Formula & Symmetry & Method & Remark & Highest Γ-point phonon frequency [cm^-1] \\
\hline
Li2CdPb & Fm-3m, no. 225 & DFT-r2SCAN & without LO-TO splitting & 284 \\